Simulation summary

Mo–Cl bond scission in MoCl* to give Mo* and Cl* on B-modified Mo(110) (23.2 B adatoms per nm²), supercell area of 1.12 nm² / rev-vdW-DF2 (remark: this method missed its lab check on clean surfaces' barriers) / E$_{TS}$ − E$_{IS}$, with the adsorbed reactant as initial state 1.87 eV / reverse E$_a$ relative to isolated adsorbed products 0.48 eV / E$_{TS}$(covered) − E$_{TS}$(clean), both relative to the gas phase -0.48 eV
CHCOH* → CCOH* + H* on Ru(10$\bar{1}$1) / optB88-vdW//rev-vdW-DF2 (remark: the same calculation in rev-vdW-DF2 missed its lab check) / E$_{TS}$ − E$_{IS}$, with the adsorbed reactant as initial state 0.78 eV / transition-state energy referenced to the vapor-phase reactant -3.08 eV